Simulation summary

PBEsol gives Al4C2SSe (space group I-4) (remark: without LO-TO splitting) a highest zone-center phonon of 757 cm⁻¹.

rVV10 gives ordered Al2Se1.5S1.5 (space group Cm) ([001] axis strained uniaxially by -0.5%) (remark: without LO-TO splitting) a highest zone-center phonon of 481 cm⁻¹.

r2SCAN gives RbCO3 (space group R-3c) (-3.6% biaxial strain in the (11-20) plane, other dimensions held) (remark: doubtful: the result may have an error that comes from the set-up or the analysis; without LO-TO splitting) a highest zone-center phonon of 1452 cm⁻¹.

r2SCAN gives SnGe4Si (space group Imm2) (3 GPa) (remark: without LO-TO splitting) a highest zone-center phonon of 392 cm⁻¹.